DFT results

DFT (r2SCAN) gives PrMo2Si2C (P4/mmm) (-2.25% biaxial strain in the (001) plane) a DOS within ~0.2 eV of EF of 0.475 states/eV per atom, an E(ε) − E(0) of 23.85 meV atom⁻¹ and an average in-plane stress (σxx + σyy)/2 (tensile > 0) of -10.84 GPa.